Simulation summary

formula	system	functional	remark	result
SF6 on AlN(0001) where each top Al atom carries either NH2 (three in four) or NH3 (one in four)	not dissociated, surface concentration 1.00E14 cm-2	r2SCAN+rVV10	the slab has an unscreened polarization field	shortest nonbonded distance from F of the adsorbed species to H of the substrate surface 2.69 Å; largest change in S-F bond length on adsorption 0.004 Å
CH3F on NH-terminated TiN(111), with 1 ML NH in the next-layer N sites	not dissociated, surface concentration 1.08E14 cm-2	r2SCAN+rVV10	an idealized termination	shortest nonbonded distance from F of the adsorbed species to H of the substrate surface 2.44 Å; largest change in C-F bond length on adsorption 0.007 Å; largest change in C-H bond length on adsorption -0.001 Å
hexafluorobutadiene adsorbed on β-Si3N4(0001) with 6.0 NH2 and 6.0 NH per nm²	not dissociated, surface concentration 0.67E14 cm-2	r2SCAN+rVV10	-	shortest nonbonded distance from F of the adsorbed species to H of the substrate surface 2.31 Å
SF6 adsorbate on a hydroxylated α-Al2O3(0001) surface with a bridging OH coverage of 15.3 per nm²	not dissociated, surface concentration 0.73E14 cm-2	r2SCAN+rVV10	-	shortest nonbonded distance from F of the adsorbed species to H of the substrate surface 2.44 Å; largest change in S-F bond length on adsorption -0.004 Å
hexafluorobutadiene adsorbed on α-cristobalite SiO2(101) with 4.9 Si-CH3 per nm²	not dissociated, surface concentration 0.61E14 cm-2	r2SCAN+rVV10	at best metastable, as a reacted form is lower in r2SCAN+rVV10	shortest nonbonded distance from F of the adsorbed species to H of the substrate surface 2.57 Å
octafluorocyclobutane adsorbed on 4H-SiC(0001), with one H on each top Si atom	not dissociated, surface concentration 1.02E14 cm-2	r2SCAN+rVV10	-	shortest nonbonded distance from F of the adsorbed species to H of the substrate surface 2.68 Å